| Formula | Space group | Case | Functional | Compression modulus [GPa] |
|---|---|---|---|---|
| rhombohedral LaCsSeTe | R3m | - | PBEsol | 30 |
| orthorhombic HfAu5 | Cmmm | - | PBEsol | 168 |
| Mg5PbSSe5 | R3 | - | r2SCAN | 45 |
| CoCu3Sn4 | P-3m1 | - | r2SCAN | 100 |
| tetragonal BaMg2Cd3 | P4/mmm | - | PET-OMat-S (machine-learned potential) | 30 |
| rhombohedral NiGeO3 | R32 | - | PBEsol | 217 |
| trigonal Ni2Au | P-3m1 | - | PBEsol | 196 |
| ZrTaFe2Ir2Ga2 | P-4m2 | - | MACE-MPA-0 (machine-learned potential) | 198 |
| trigonal KIrTe2 | P-3m1 | - | PBEsol | 50 |
| trigonal Ti2N2Te | P-3m1 | - | r2SCAN | 128 |
| tetragonal Mo4Ir | I4/m | - | PET-OMat-S (machine-learned potential) | 256 |
| tetragonal Ta4Os | I4/m | - | PET-OMat-S (machine-learned potential) | 228 |
| Sr4Pt3P | Pmm2 | - | PBEsol | 50 |
| hexagonal TlYbS2 | P6_3/mmc | in the unit cell of CsYbS2 | HSE06 | 30 |
| tetragonal Mg2Co2Ge | P4/mbm | - | PBEsol | 112 |
| tetragonal Rb2GeH5F | I4mm | in the unit cell of Rb2SiH5F | HSE06 | 19 |